amorphous phase of In-Ga-Zn-O with 2:3:1 cation stoichiometry, O atom (bonded to 2 In and 1 Ga; 3.72 Å from the defect) at interstitial H (charge -1; as H on metal; nearest metals Ga at 1.5 Å, Ga at 2.4 Å, Ga at 2.8 Å, Ga at 3.1 Å and Ga at 3.3 Å) by r2SCAN (remark: such values missed their lab check; a learned potential made the glass; usually not the lowest form at this charge; includes a lasting rearrangement of the glass) → ¹⁷O C_Q 6.07 MHz, electric field gradient asymmetry parameter 0.55
α-cristobalite SiO2(101) surface with 4.9 single silanols/nm², etch step (*NH)SiF2(CH3) + H2O(g) → *NH2 + SiF2(CH3)(OH)(g) (H2O breaking the last Si-N back bond), 1.63 nm² surface cell by HSE06-D3(BJ)//r2SCAN+rVV10 with a CCSD(T) cluster correction (remark: r2SCAN+rVV10 missed its lab check on barriers) → reaction barrier measured from the adsorbed initial state 1.41 eV, transition-state energy minus the sum of the isolated reactant energies 0.77 eV, reverse activation barrier with respect to the adsorbed final state 1.39 eV
a single Ga adatom on Ru(0001) by transition-state theory on r2SCAN+rVV10 (remark: this method missed its lab check on barriers; the program warned about an electronic state; only a scale, as the barrier is under 3 kT) → per-path rate constant for hopping in the lowest-barrier direction at 400 °C 1.2e+11 s⁻¹
amorphous In-Ga-Zn oxide (In:Ga:Zn = 4:1:1), O atom (bonded to 2 In, 1 Ga and 1 Zn at 1.82 to 2.30 Å), defect-free, quenched sample 6 by HSE06 on r2SCAN geometries (remark: such values missed their lab check; a learned potential made the glass) → ¹⁷O C_Q -1.89 MHz
4H-SiC, complex formed by hydrogen at an interstitial site and a substitutional titanium impurity at the silicon site (H_i–Ti_Si), 4H polytype, charge 0, spin 1/2, on the quasi-cubic site of Si, about Cs symmetry, nucleus: C with 3 Si at 1.84 Å and 1 Ti at 2.09 Å, 2.09 Å from the atom with the most spin by HSE06 (remark: this charge is never the stable one) → ¹³C Fermi contact term a -9.54 MHz, ¹³C anisotropic hyperfine parameter b (A∥ = a + 2b) 2.43 MHz, Voronoi atomic spin population ρ 0.023 electrons, spin-up minus spin-down s occupation in the atom's PAW sphere -0.001 electrons, integrated p spin density inside the atomic PAW sphere 0.004 electrons
OH⁻ attack on a TaO(OH)2-OTaO(OH)2 cluster representing Ta2O5 with Ta–O bond rupture in aqueous medium, extra explicit H2O: 2, etchant: 1 mol/L, reaction type: hydrolysis by ωB97M-V/C-PCM//B3LYP-D4 (remark: this method missed its lab check; includes the metal's uptake of water; the metal may hold too few waters; forms with a further bridge, which can be much lower, were left out) → free energy of the pre-reaction complex with respect to the isolated reactants at 25 °C -172.6 kJ/mol, product-complex free energy at 25 °C, referenced to the free reactants -107.2 kJ/mol
the aqueous equilibrium [Ir(H2O)6]³⁺ + C2H8N2 ⇌ [Ir(C2H8N2)(H2O)4]³⁺ + 2 H2O, ligand, in any protonation state: ethylenediamine by ωB97M-V/SMD//B3LYP-D4 with no outer waters (remark: this method missed its lab check; the method's mean absolute error on like measurements is 9.3 log units) → base-10 logarithm of the binding constant K at 25 °C 34.3, standard reaction free energy ΔG° at 25 °C -195.9 kJ/mol
hydroxylated monoclinic HfO2(-111) (2.3 terminal and 2.3 bridging OH per nm²) with OH replaced by F at 3.1 per nm², recoil ejection of F from the surface, primary knock-on atom F, 0.81 Å deeper than the outermost atom, 2 F–Hf bonds to the slab, directed along the normal toward vacuum, 1.31 nm² cell, 0 K by r2SCAN+rVV10 on r2SCAN geometries (remark: not checked against measurements) → unrelaxed removal energy of neutral F (all atoms fixed) 7.10 eV
amorphous InGaZnO4 surface at a coverage of 6.9 OH per nm², N atom (in C4H12HfN2; bonded to 2 C and Hf) of the adsorbed product of the step O-H* + O-Hf(NMe2)3* → (O)2Hf(NMe2)2* + HNMe2 (earlier: Hf(NMe2)4 binds at O-H and loses NMe2 as HNMe2), 0.86 nm⁻² coverage by r2SCAN+rVV10 (remark: one small patch, and a learned potential made the glass; the surface is metastable, as it has a lower form; the product may have lower forms) → N–C bond length 1.45 Å, N–Hf bond length 2.02 Å, vertical position with respect to the top non-H surface atom prior to adsorption 1.3 Å
amorphous In-Ga-Zn oxide (In:Ga:Zn = 3:2:1), Ga atom (neighbours O at 1.86, 1.87 and 1.88 Å; H at 1.57 Å; nearest metal Zn at 3.15 Å; 1.57 Å from the defect) at an O vacancy with one H 3.5 Å away (charge -1; as H on metal; the missing O was bonded to 1 Ga and 3 Zn; the metals nearest to the vacant site are Zn at 1.5 Å, Ga at 1.7 Å, Zn at 2.0 Å, In at 3.3 Å and Ga at 3.5 Å) by r2SCAN (remark: such values missed their lab check; a learned potential made the glass; metals trap two of the electrons, and in HSE06 such forms are almost never as stable as charge +1) → ⁷¹Ga C_Q -14.8 MHz, electric field gradient asymmetry parameter 0.77
MoO2I2 adsorbed on Mo(110) precovered with 14.3 Zn per nm², 1.12 nm² cell by rev-vdW-DF2 (remark: an adsorbed state may be short-lived; it may split as it lands) → closest Mo(ads)–Zn(surf) contact 2.56 Å, closest I(ads)–Zn(surf) contact 2.83 Å, closest O(ads)–Zn(surf) contact 2.08 Å, longest intra-adsorbate Mo-I bond length 3.07 Å, r(Mo–O) within the adsorbate 1.77 Å
transition state in the aqueous cleavage of Al-N in the Al(OH)F(H2O)-NHAl(OH)2(H2O) model cluster of AlN by the OH⁻ ion, 3 further explicit waters, etchant at 1 mol/L, hydrolysis; at this point: Al-N breaks by ωB97M-V/SMD//B3LYP-D4 → Wiberg bond index of the Al–N bond to the leaving group 0.12, central Al atomic charge (IAO) 1.51 e, IAO charge on the leaving N -1.08 e
Au interstitial in a-La2O3, q = -1, midgap Fermi level, mean over the most stable site in each supercell by PBEsol on r2SCAN geometries (remark: not checked against measurements; a learned potential made the glass; the glass settled further in some cells) → heat of solution relative to bulk Au 1.08 eV, insertion energy relative to an isolated Au atom -2.65 eV
amorphous phase of In-Ga-Zn-O with 1:1:2 cation stoichiometry, O atom (bonded to 1 In, 1 Ga and 1 Zn; to 2 In, 1 Ga and 1 Zn without the defect; 1.81 Å from the defect) at an O vacancy (charge +2; the missing O was bonded to 1 In, 1 Ga and 1 Zn; nearest metals In at 2.2 Å, Ga at 2.3 Å, Zn at 2.4 Å, Zn at 3.2 Å and Zn at 3.3 Å) by r2SCAN (remark: such values missed their lab check; a learned potential made the glass) → ¹⁷O C_Q 4.42 MHz, electric field gradient asymmetry parameter 0.76
GaN(10-10) with each surface Ga terminated by one F and each surface N by one H, etch step *NH + HI(g) → I (on 1 Ga) + *NH-H (HI splitting its H-I bond), 0.99 nm² surface cell by r2SCAN+rVV10 (remark: not checked against measurements) → reaction barrier measured from the adsorbed initial state 1.97 eV, transition-state energy minus the sum of the isolated reactant energies 1.49 eV, Ea,rev 0.63 eV, overall forward barrier (maximum energy rise between any two states in reaction order) 1.97 eV
O3 on β-Si3N4(10-10) with surface coverages of 4.5 NH2/nm² and 4.5 NH/nm², coverage 0.76 × 10¹⁴ cm⁻², molecular state by r2SCAN+rVV10 (remark: the gap nearly closes, so it's sensitive to the cell and method; at best metastable, as a reacted form is lower in r2SCAN+rVV10) → shortest N-H···O hydrogen bond length, from surface H to acceptor O 2.05 Å, maximum change in O–O bond length upon adsorption 0.060 Å
ordered Mg0.25Zn0.75Se (P-43m, #215), substitutional tin impurity at the magnesium site (Sn_Mg), ordered phase of the alloy by r2SCAN with HSE06 band edges (remark: such peaks were too low in GaN) → luminescence band maximum for radiative capture of a hole by the defect with charge +1 0.85 eV
Co(0001) with 1.2 F/nm² on the terrace, etch step *Co + *F → CoF(g) (the Co is an adatom, and takes F from the terrace), 0.84 nm² surface cell by r2SCAN+rVV10 (remark: not checked against measurements) → E_rxn to the adsorbed product state 0.01 eV
the aqueous cleavage of the Ge-Cl bond of Ge(OH)3-Cl by H3PO4, 3 further explicit waters, etchant at 1 mol/L, associative path by LC-ωPBE-D3(BJ)/SMD//B3LYP-D4 (remark: this method missed its lab check) → ΔG for forming the first intermediate, an adduct, from the separate reactants at 25 °C 4.1 kJ/mol
amorphous phase of In-Ga-Zn-O with 1:2:1 cation stoichiometry, O atom (bonded to 2 Ga and 1 Zn; 2.91 Å from the defect) at an O vacancy holding one H (charge -1; as H on metal; the missing O was bonded to 2 In and 1 Ga; nearest metals Zn at 1.6 Å, Ga at 1.7 Å, In at 2.3 Å, In at 2.5 Å and In at 3.7 Å) by r2SCAN (remark: not checked against measurements; a learned potential made the glass; metals trap two of the electrons, and in HSE06 such forms are almost never as stable as charge +1; without the cell's charged background, about 0.2 eV higher per unit of positive charge; with the core hole its sign may differ) → initial-state contribution to the O 1s binding energy shift from the average over O atoms in the defect-free film -0.40 eV, change in the atom's initial-state O 1s binding energy on introducing the defect -0.09 eV
fluorinated α-Al2O3(0001), with 15.3 bridging F per nm², band of the symmetric Al-F stretch of F bonded to two Al (mixed with the skeletal bend at Al bonded to three F and three O; one mode per cell), cell area 1.4 nm² by rev-vdW-DF2 → mean bond distance of the stretching bonds 1.793 Å
Pd2Si (P-62m), free-standing 1.25 nm thick (0001) film, 7 atomic layers, both faces Pd/Si-terminated and cut 1.75 Å above the next Pd/Si layer by PBEsol on rescaled r2SCAN geometries (remark: not checked against measurements) → energy ΔE above the bulk crystal at T = 0 K with diamond-phase Si as the reservoir for atoms in excess of stoichiometry 0.216 eV per atom, E_excess/A_nominal at 0 K (surplus atoms vs. diamond Si) 1.54 J/m²
HfZrO4 (Pc), Mn on Hf's site, polar orthorhombic phase, Hf and Zr in alternate (001) planes, charge +1, spin 2, about C1 symmetry by PBEsol on HSE06 geometries (remark: a state with opposed spins is lower; the ground state is unsure) → spin population summed over all Hf atoms 0.00 electrons, spin population summed over all Mn atoms 2.72 electrons, spin population summed over all O atoms 1.25 electrons, spin population summed over all Zr atoms 0.02 electrons
reaction Cu(P(CH3)3)(Cp)* → Cu(cyclo[CCHCHCHCH])(P(CH3)3)* + H* on Al-terminated θ-CuAl2(001) precovered with 6.6 CH3 per nm², surface cell area 1.83 nm² by r2SCAN+rVV10//rev-vdW-DF2 (remark: the same calculation in rev-vdW-DF2 missed its lab check on clean surfaces' barriers; the layer rearranges into a higher form than its reference, and a lower one may exist) → Ea,app (from the gas-phase reactant) 0.59 eV
Rh (Fm-3m, #225), atomic fluorine adsorbed on the (111) surface, non-reconstructed (332) vicinal, 12.3 Å terraces separated by close-packed type-B steps with triangular microfacets, F at the step in 2-fold coordination with edge Rh, F–F spacing 8.0 Å along the step by RPBE on rescaled PBEsol geometries (remark: not checked against measurements) → E − E(most stable terrace site) -0.40 eV
adsorbed SiH3N(CH3)2 splitting into adsorbed N(CH3)2 and adsorbed SiH3 on the Si-terminated (10-12) facet of NbSi2, precovered with 7.8 CH3 nm⁻², surface cell area 1.53 nm² by harmonic transition-state theory on RPBE//rev-vdW-DF2 (remark: the saddle has no imaginary mode on a rigid slab; the surface itself rearranges; the layer rearranges into a higher form than its reference, and a lower one may exist; may include a further rebuilding of the surface; may be too fast, as any rise to the separated fragments isn't counted) → log10 of the reactive uptake coefficient at 300 °C, excluding site blocking by the layer -32.2
intermediate in the aqueous cleavage of the Si-N bond of Si(CH2SiH3)(OH)2-NHSiH3 (a cluster model of SiCN) by HF2⁻ with NH4⁺, 3 further explicit waters, etchant at 1 mol/L, its parts already together, associative path; at this point: adduct by B3LYP-D4/C-PCM → length of the Si–N bond to the leaving group 2.103 Å, silicon–fluorine distance in the new bond 1.705 Å, new bond–leaving group bond angle 176 degrees
additional N atom in a-Ti35Si22N43, in one cell, at the most stable site, with nearby atoms Si 1.75, Si 1.76, Si 1.77, Ti 2.26 Å away, without zero-point energy by PBEsol on rescaled r2SCAN geometries (remark: not checked against measurements; a most stable site has a host atom moved to another place, and a lower one may have been missed; a learned potential made the glass) → solution energy per atom at the most stable site relative to N2 gas -2.00 eV
a Si dangling bond (backed by three N) with added F near the interface of Si3N4 on the polar faces of GaN, 1.0 Å into the amorphous Si3N4 from interface 2, the N face, (000-1), of GaN against Si3N4 by HISS (remark: one site in one model; the site was built around H, so may be tight; a lower structure may be missing; not checked against measurements) → passivation reaction energy relative to F2 molecules, with the Fermi level at GaN midgap (negative if exothermic) -4.81 eV, energy of passivation by HF with release of 1/2 H2 (exothermic if negative), Fermi level at mid-gap of GaN -1.76 eV
single H atom bound to the Al/Ni-terminated NiAl(110) slab already carrying 22.4 extra Ni adatoms per nm², surface cell area 0.94 nm² by rev-vdW-DF2 → q_Bader(ads) -0.22 e, Δφ on adsorption -0.03 eV, highest harmonic vibrational frequency of the adsorbate 1271 cm⁻¹
substitutional N on the O site in amorphous Ga-Zn-O (Ga:Zn = 1:1), O site originally coordinated by two Ga at 1.86 and 1.87 Å and one Zn at 1.93 Å by HSE06 (remark: a learned potential made the glass; not checked against measurements, and a related check on crystals missed; a single hole may be bound too weakly; one site in one model) → transition level ε(+1/0) measured down from the CBM 2.08 eV, transition level ε(0/-1) measured down from the CBM 1.30 eV, transition level ε(+1/0) measured from the VBM 1.06 eV, transition level ε(0/-1) measured from the VBM 1.84 eV
HfSiO4 (I4_1/amd, #141), tantalum at an interstitial site (Ta_i) by G0W0@r2SCAN + r2SCAN relaxation energies (remark: a lower state may be missing; spin-orbit coupling matters here, and is left out; less sure for a partly filled d or f shell; a charge may not be stable; the host's gap may be too narrow; not converged with the cell's size; not checked against measurements) → transition level ε(+1/0) measured from the VBM 5.57 eV, transition level ε(0/-1) measured from the VBM 5.72 eV